First-principles data

At the MS2 level, an ultrathin sheet of HfVS$_{4}$ (both in-plane lattice constants changed by +1%) shows a DOS within ~0.2 eV of E$_{F}$ of 0.243 states/eV per atom, a DOS spin polarization near E$_{F}$ of 88.11 % and a largest on-site spin moment of 1.103 μ_B.